First-principles data

Crystal & Space group & System & Method & Remark & Result \\
\hline
Ga4BP4Sb & R3m, #160 & P = 3 GPa & HSE12s & - & volume 19.5 Å³ per atom \\
Sr2SnF8 & C2/m, #12 & - & HSE06 & without LO-TO splitting & highest zone-center phonon 612 cm⁻¹ \\
Zr8LiPdAg2 & I4/mmm & - & r2SCAN & - & density of states within about 0.4 eV of the Fermi level 0.673 states/eV per atom \\
BaCu2GeSe4 & I222, #23 & biaxially strained by +0.75% in the (001) plane & PBEsol & - & volume 25.0 Å³ per atom \\